Computed values

At the rev-vdW-DF2 level, Li4ICl3 (space group Pm-3m) (remark: doubtful: it includes the strain energy of another functional's geometry) shows an energy relative to the composition-weighted average of LiCl and LiI in their Fm$\bar{3}$m forms of 74.06 meV per atom.